Simulation summary

When solid Al2(C7H10F6NO2)2(Me)4 (C7H10F6NO2 has SMILES COCCNCC([O-])(C(F)(F)F)C(F)(F)F) (hypothetical molecular crystal built by substitution into the In analogue's structure, P21/c, 2 f.u. per primitive cell) is calculated with rev-vdW-DF2, the average aluminum–oxygen bond length is 2.034 Å, the average aluminum–carbon bond length is 1.987 Å, the average aluminum–nitrogen bond length is 2.176 Å, the closest intermolecular O···H contact is 2.34 Å, the closest intermolecular C···H contact is 2.62 Å and the closest intermolecular F···H contact is 2.42 Å.